Calculated properties

Formula  Symmetry  System  Theory  Remark  Result
α-Al2O3  R-3c  Cl on O's site next to a vacancy of Al, charge +1, spin 1/2, about C1 symmetry, nucleus: Al with 5 O at 1.77 to 2.05 Å and 1 Cl at 2.57 Å, 4.8 Å from the atom with the most spin  r2SCAN on HSE06 geometries  the ground state is unsure  quadrupole coupling eQVzz/h of ²⁷Al 5.90 MHz; net spin on the atom (in its Voronoi cell) 0.007 electrons
wurtzite AlN  P63mc  As on Al's site, charge +1, spin 1/2, about Cs symmetry, nucleus: Al with 4 N at 1.88 to 1.90 Å, 4.68 Å from the atom with the most spin, mean of 2 alike  HSE06  this charge is never the stable one  quadrupole coupling eQVzz/h of ²⁷Al 1.94 MHz; field-gradient asymmetry η 0.17; net spin on the atom (in its Voronoi cell) 0.002 electrons; net s spin on the atom (in its PAW sphere) 0.001 electrons; net p spin on the atom (in its PAW sphere) 0.001 electrons